Calculated properties

With r²SCAN+SOC, we obtain for Au5Ag (P4/mmm) a DOS near EF (about ±0.4 eV) of 0.292 states/eV per atom.